With HSE06, we obtain for a bismuth atom occupying an antimony lattice site (Bi<sub>Sb</sub>) (5-fold site) in tetragonal Sr<sub>2</sub>MgPd<sub>4</sub>Sb<sub>3</sub> in P-4m2 (doped with 16.7% bismuth) an electronic density of states near the Fermi level (within about 0.4 eV) of 0.325 states/eV per atom.
Calculations on Ni substituting for Fe (next to 4 Al and 8 Fe) in Fe6GaAl in P4/mmm (16.7% Ni) with r²SCAN yield an electronic density of states near the Fermi level (within about 0.4 eV) of 0.511 states/eV per atom, a spin polarization P close to the Fermi level of -40.12 %, a total magnetization of the cell of 12.91 μB and a maximum site-projected spin moment of 2.701 μB.